Computed values

At the r2SCAN level, Zn2AgCuRb2Se4 [C2/m] shows a maximum zone-centre phonon frequency ω_max of the modelled cell of 310.5 cm-1.
At the PET-OMAD-S (machine-learned potential) level, Zn2Hg4S3Se3 [P3m1] shows a frequency of the lowest Γ-point optical mode (negative values denote imaginary frequencies) of 16.84 cm-1.
At the HSE06 level, the palladium nickel boride PdNiB2 [Pmn2_1] shows an average volume per atom of 9 Å^3/atom.
At the r2SCAN+rVV10 level, AlIn4P4Sb [Imm2] (+0.75% uniaxial strain parallel to [010]) shows a strain-induced change in total energy of 0.412 meV per atom and a uniaxial stress (tension positive) of 0.674 GPa.